1. NRb (P-1): DFT (r2SCAN) net magnetic moment μ 0.00 μB/atom
2. CoMnO5Y (C2/c): r²SCAN+U net magnetic moment μ 0.00 μB/atom
3. CuS2 (Pa-3): r²SCAN+rVV10 net magnetic moment μ 0.00 μB/atom
4. BeGaN5Sc2Zr (P3m1): DFT (r2SCAN) net magnetic moment μ 0.00 μB/atom
5. C3PY5 (Pbam): DFT (r2SCAN) net magnetic moment μ 0.00 μB/atom
6. B3Co10Ge (Fm-3m): DFT (r2SCAN) net magnetic moment μ 0.84 μB/atom
7. SrGeO2 (Pnma): DFT (r2SCAN) net magnetic moment μ 0.00 μB/atom
8. CCoFO3 (Pnma): r²SCAN+U+rVV10 net magnetic moment μ 0.00 μB/atom
9. Se5V3 (C2/c): r²SCAN+rVV10 net magnetic moment μ 0.63 μB/atom
10. B2Mo2O9 (P2_1/c): DFT (r2SCAN) net magnetic moment μ 0.00 μB/atom
11. Au2SiTe5W (P-1): r²SCAN+rVV10 net magnetic moment μ 0.00 μB/atom
12. MoO6PbRa2 (C2/m): hybrid DFT (HSE06) net magnetic moment μ 0.00 μB/atom
13. IrO7V2 (P-1): r²SCAN+rVV10 net magnetic moment μ 0.10 μB/atom
14. Ag4BaO3 (P-1): DFT (r2SCAN) net magnetic moment μ 0.00 μB/atom
15. N5NbSrZr2 (P6_3/mmc): DFT (r2SCAN) net magnetic moment μ 0.00 μB/atom
16. As4BaPdTi2 (P6_3/mmc): DFT (r2SCAN) net magnetic moment μ 0.00 μB/atom
17. MoTe (P-1): r²SCAN+rVV10 net magnetic moment μ 0.00 μB/atom
18. As2O5Zr (P2/c): r²SCAN+rVV10 net magnetic moment μ 0.00 μB/atom
19. ZrRu2O5 (Pmn21): DFT (r2SCAN) net magnetic moment μ 0.05 μB/atom
20. Au7Fe2Nb (P4/nmm): DFT (r2SCAN) (remark: the magnetic order is undecided) net magnetic moment μ 0.50 μB/atom
21. AgLaMgSe3 (R3m): r²SCAN+rVV10 net magnetic moment μ 0.00 μB/atom
22. FeO10SbTm4 (Pm): r²SCAN+U (remark: 4f moments left out) net magnetic moment μ 0.00 μB/atom
23. Ag4O12PaSb3 (R3m): DFT (r2SCAN) net magnetic moment μ 0.00 μB/atom
24. Li9Al13Cr6O30 (P2/m): r²SCAN+U net magnetic moment μ 0.41 μB/atom
25. MgRh3 (Imm2): DFT (r2SCAN) net magnetic moment μ 0.00 μB/atom
26. Co2Ge2MoTi (P-42c): r²SCAN+rVV10 net magnetic moment μ 0.00 μB/atom
27. LiV5O7F (R3m): r²SCAN+U (remark: the magnetic order is undecided) net magnetic moment μ 0.00 μB/atom
28. BiFe4O9Sb (Pmc2_1): r²SCAN+U net magnetic moment μ 0.00 μB/atom
29. CeCs2O3 (Cmc2_1): r²SCAN+rVV10 net magnetic moment μ 0.00 μB/atom
30. ordered Cs0.875Li0.125Sn (Pa-3): DFT (r2SCAN) net magnetic moment μ 0.00 μB/atom
31. Ge2O6Si (P4_2/mnm): DFT (r2SCAN) net magnetic moment μ 0.00 μB/atom
32. C2Cl7Cs9N2 (Cm): DFT (r2SCAN) net magnetic moment μ 0.00 μB/atom